Computed values

Compound & Space group & Case & Functional & ⟨d$_{NN}$⟩ [Å] & Distance between the outermost atomic planes [Å] & Lattice parameter a [Å] & Lattice constant b [Å] \\
\hline
Bi3SbTe6 & Cm & sheet, 1 layer & PBE+D3(BJ) & 3.055 & 7.557 & 4.321 & 7.494 \\